Compound; Space group; Case; Method; Remark; γ_surf [J m-2]; lab value
(001)-oriented tetragonal gamma-lithium aluminium oxide surface; -; 9.4-Å-thick slab; rigid-ion Morse (force field); -; 2.00; -
iridarsenite (iridium diarsenide); -; (010) surface plane, 9.1-Å-thick slab; PBE; doubtful: it includes the strain energy of another functional's geometry; 1.42; -
(010)-oriented Ba3Al2Si2 surface; Immm, no. 71; 10.0-Å-thick slab; PBE; doubtful: it includes the strain energy of another functional's geometry; 0.83; -
(100)-oriented NiAl5 surface; C2/m, no. 12; 6.7-Å-thick slab; PET-OMat-S (machine-learned potential); -; 0.78; -
(001)-oriented Si2C3 surface; C2/m, no. 12; 4.2-Å-thick slab; PBEsol; -; 2.14; -
(110)-oriented SiCO4 surface; C2221, no. 20; 4.4-Å-thick slab; PBEsol; -; 0.50; -
(11-20)-oriented RuPt surface; P-6m2, no. 187; 8.2-Å-thick slab; r²SCAN; -; 2.45; -
Ta2TiC3; Immm; (001) surface, 14.0 Å film; r²SCAN; -; 3.82; -
(10-10)-oriented hcp hafnium metal surface; -; 5.5-Å-thick slab; PBE; doubtful: it includes the strain energy of another functional's geometry; 1.90; -
(100)-oriented Nb2MoN3 surface; Cmcm, no. 63; 13.1-Å-thick slab; PBE; doubtful: it includes the strain energy of another functional's geometry; 2.37; -
(10-10)-oriented wurtzite magnesium monoxide surface; P63mc, no. 186; 8.6-Å-thick slab; r²SCAN; -; 1.51; MgO (Fm-3m): mean surface energy = 1 J/m² (298 K, in vacuum)
(11-20)-oriented TaNbC surface; P3m1, no. 156; 9.3-Å-thick slab; WC; doubtful: it includes the strain energy of another functional's geometry; 3.51; -
(001)-oriented MoCo2B4 surface; Immm, no. 71; 12.4-Å-thick slab; PBEsol; -; 2.67; -
(010)-oriented GaAlS3 surface; Cc, no. 9; 9.6-Å-thick slab; PBEsol; -; 0.50; -
(010)-oriented BAlN2 surface; Pmn21, no. 31; 10.1-Å-thick slab; PBEsol; -; 5.66; -
(100)-oriented niobium diarsenide surface; C2/m, no. 12; 8.1-Å-thick slab; PBEsol; doubtful: it includes the strain energy of another functional's geometry; 1.63; -
Ta2NbC3; Immm; (010) surface, 9.0 Å film; r²SCAN; doubtful: it includes the strain energy of another functional's geometry; 1.60; -
(001)-oriented Mg2ZnO3 surface; I4/mmm, no. 139; 12.7-Å-thick slab; PBE; doubtful: it includes the strain energy of another functional's geometry; 0.80; -
AuSn2; Fm-3m; (111) surface, 7.7 Å film; SevenNet-0 (machine-learned potential); -; 0.25; -
(11-20)-oriented ScAuGe surface; P63mc, no. 186; 6.5-Å-thick slab; PBEsol; doubtful: the cells may differ in a second way, such as a distortion that only some of them made, so their differences needn't come from the stated change; 1.52; -
LaCuOS; P-6m2; (11-20) surface, 8.0 Å film; PBE; -; 0.17; -
(100)-oriented TaRe surface; Cmmm, no. 65; 6.3-Å-thick slab; PBE; doubtful: it includes the strain energy of another functional's geometry; 3.41; -
InGaPSb; P3m1; (11-20) surface, 8.5 Å film; SevenNet-0 (machine-learned potential); -; 0.24; -
(11-20)-oriented La2NiSi3 surface; P-6m2, no. 187; 6.0-Å-thick slab; LDA; -; 1.39; -